First-principles data

amorphous Ga2O3, Ga atom (neighbours O at 1.87, 1.88 and 1.90 Å; nearest metal Ga at 2.99 Å; 3.79 Å from the defect) with the most spin in its sphere at an O vacancy holding one H (charge 0; as H on metal; the missing O was bonded to 3 Ga; nearest metals Ga at 2.0 Å, Ga at 2.1 Å, Ga at 2.1 Å, Ga at 3.0 Å and Ga at 3.2 Å)
functional: HSE06 on r2SCAN geometries
remark: not checked against measurements; a learned potential made the glass; this method's Ga and In couplings were 30 to 70% too small in two measured radicals; the isotropic part lacks core polarization; this form is never the stable one in HSE06
isotropic hyperfine parameter for ⁶⁹Ga: 3562 MHz
principal hyperfine parameter Aii(⁶⁹Ga), smallest by absolute value: 3480 MHz
intermediate-magnitude principal component of the gallium-69 hyperfine interaction: 3480 MHz
principal ⁶⁹Ga HFCC (largest in magnitude): 3725 MHz

amorphous Ga-Zn oxide (Ga:Zn = 5:1), Ga atom (neighbours O at 1.82, 1.83, 1.86 and 1.89 Å; nearest metal Ga at 2.90 Å; 4.24 Å from the defect) at an O vacancy with one H 2.5 Å away (charge 0; as H on metal; the missing O was bonded to 2 Ga and 1 Zn; the metals nearest to the vacant site are Ga at 1.7 Å, Ga at 1.8 Å, Zn at 2.4 Å, Ga at 2.9 Å and Ga at 3.1 Å)
functional: r2SCAN
remark: not checked against measurements; a learned potential made the glass; this method's Ga and In couplings were 30 to 70% too small in two measured radicals; the isotropic part lacks core polarization; this form is never the stable one in HSE06
isotropic hyperfine parameter for ⁶⁹Ga: 23.7 MHz
principal hyperfine parameter Aii(⁶⁹Ga), smallest by absolute value: 21.6 MHz
intermediate-magnitude principal component of the gallium-69 hyperfine interaction: 22.3 MHz
principal ⁶⁹Ga HFCC (largest in magnitude): 27.2 MHz

amorphous oxide of Ga and Zn in the atomic ratio 1:5, metal with the most spin at an O vacancy (charge +1)
functional: r2SCAN
remark: not checked against measurements; a learned potential made the glass; this method's Ga and In couplings were 30 to 70% too small in two measured radicals; the isotropic part lacks core polarization; such forms are almost never the stable ones; some sites aren't minima in HSE06; some sites have a separate and much higher structure than the next lower charge's
isotropic ⁶⁹Ga hyperfine coupling, mean over 17 sites where that is Ga: 1341 MHz
lowest isotropic hyperfine coupling of gallium-69 over 17 sites where that is Ga: 454 MHz
highest isotropic ⁶⁹Ga hyperfine coupling constant among 17 sites where that is Ga: 2019 MHz
scatter (1σ) of the isotropic ⁶⁹Ga hyperfine coupling over 17 sites where that is Ga: 522 MHz